Crystal; Case; Functional; Minimum Ni-Ru internuclear distance [Å]; Bader charge of the Ni solute [e]; Grain boundary expansion relative to the clean boundary, measured along the boundary normal [Å]
Ni at the (10-13)[1-210] symmetric tilt boundary in hexagonal close-packed Ru; solute in place of Ru, solute density per area 2.25 nm⁻²; r2SCAN; 2.49; 0.01; -0.04